First-principles data

With hybrid DFT (HSE06), we obtain for IrMnCaGe2(100) surface (I-4m2) (6.0 Å film) a work function of 3.78 eV.

Calculations on Pt2YCa(010) surface (Amm2) (9.6 Å film) with N12 yield a work function of 3.20 eV.